Computed values

Ru3Pd2Ge2Si3 (Cmmm), at 3 GPa / r2SCAN / longest distance from Si to its first shell of neighbours: 2.610 Å / change in volume: -1.364 %
SnSiGe2 (Cm), +2% biaxial strain in the (001) plane / r2SCAN / longest distance from Si to its first shell of neighbours: 2.485 Å / strain normal to the (001) plane: -1.202 %
Hf2Ti5IrSi8 (Pm), (010)-plane biaxial strain: +1.2% / r2SCAN / longest distance from Si to its first shell of neighbours: 3.078 Å / strain normal to the (010) plane: -0.953 %
NbMoTiVSi4 (Pmm2) / PBEsol / longest distance from Si to its first shell of neighbours: 3.085 Å
W2MoSi6 (C2/m), +1.5% [100] uniaxial strain / PBEsol / longest distance from Si to its first shell of neighbours: 2.654 Å / mean transverse strain: -0.248 %
IrPtGeSi (Pm), (001)-plane biaxial strain: +2.4% / PBE / longest distance from Si to its first shell of neighbours: 2.974 Å / strain normal to the (001) plane: -2.294 %
Ge3Si5 (Cm), +3% [100] uniaxial strain / PBEsol / longest distance from Si to its first shell of neighbours: 2.443 Å / mean transverse strain: -0.506 %
ZrTiSi2 (Pmc21) / PBEsol / longest distance from Si to its first shell of neighbours: 2.855 Å
orthorhombic PtSi, (001)-plane biaxial strain: -1.2% / PBE / longest distance from Si to its first shell of neighbours: 2.859 Å / strain normal to the (001) plane: 1.181 %
SiO2 (C2221), -4.5% biaxial strain in the (100) plane / r2SCAN / longest distance from Si to its first shell of neighbours: 1.618 Å / strain normal to the (100) plane: -1.466 %
Sn2GeSiO8 (Pm), +1.5% biaxial strain in the (001) plane / PBEsol / longest distance from Si to its first shell of neighbours: 1.928 Å / strain normal to the (001) plane: -1.750 %
HfTi2Ni2Si3 (Pm), +2% biaxial strain in the (001) plane / PBEsol / longest distance from Si to its first shell of neighbours: 2.813 Å / strain normal to the (001) plane: -3.181 %
TaWSi4 (Cmmm) / PBEsol / longest distance from Si to its first shell of neighbours: 2.659 Å
VPt2Si3 (Pmc21), (001)-plane biaxial strain: +3% / r2SCAN / longest distance from Si to its first shell of neighbours: 3.074 Å / strain normal to the (001) plane: -1.766 %
GeSi3O8 (Fmm2), pressure: 6 GPa / r2SCAN / longest distance from Si to its first shell of neighbours: 1.597 Å / change in volume: -4.392 %
ZrTi3Si3Ge (Pm), +1.5% biaxial strain in the (010) plane / PBEsol / longest distance from Si to its first shell of neighbours: 2.902 Å / strain normal to the (010) plane: -1.127 %